Compound, Case, Method, Remark, Log10 of the uptake rate on Mo(110) over that on SiO2 (150 °C)
bare Mo(110) vs. a-SiO2 (4.1 OH/nm²), "initial uptake of bis(ethylbenzene)molybdenum after the inhibitor acetic acid (100 Pa; a layer with a one-molecule gap in each cell wherever it stays), P_prec = 10 Pa", transition-state theory on rev-vdW-DF2//r2SCAN+rVV10 (no better than guessing on published processes), "this method missed its lab check on sticking probabilities; first steps on ideal surfaces, not a film's selectivity; one patch of a glass that a learned potential made; the slab has a lower form; this approach missed its lab check on selectivity; uptake on SiO2 is rough", 21.2